Computed values

Pd3Au2Ge (space group Cmmm, #65) was studied in r2SCAN, where its perceptual lightness L* equals 80, its CIE 1976 a* coordinate equals 0.00, its CIELAB b* equals 7 and its C* equals 7.

Within r2SCAN, Th6Mn23 (space group Fm-3m, #225) is found to have a perceptual lightness L* of 82, a CIE 1976 a* coordinate of -1, a CIELAB b* of 6 and a C* of 6.

Within r2SCAN, IrAuIn4 (space group P4/mmm, #123) is found to have a perceptual lightness L* of 75, a CIE 1976 a* coordinate of 14, a CIELAB b* of 3 and a C* of 14.

Within r2SCAN, Ti2Ni3Si4 (space group Cmce, #64) is found to have a perceptual lightness L* of 75, a CIE 1976 a* coordinate of 1, a CIELAB b* of 1 and a C* of 2.